First-principles data

vdW-DF predicts that tetragonal SrHfO₃ has a formation enthalpy of -3.69 eV per atom. Experimentally, SrHfO3 (monoclinic) has a formation enthalpy of -1827 kJ/mol.

PET-MAD-S 1.6+D3(BJ) (machine-learned potential) predicts that BeBr₂ (#72) (+3% uniaxial deformation along [001], cell otherwise fixed) has an E_strained − E_unstrained of 3.826 meV/atom and an axial stress under uniaxial loading (tensile positive) of 1.567 GPa.

PBEsol predicts that Li₂GeWO₆ (#83) has a cell volume per atom of 10.1 Å3/atom.

r2SCAN gives Bi₂MnAlO₆ (#123) (at p = 8 GPa) a magnetization M of 0.37 μB per atom.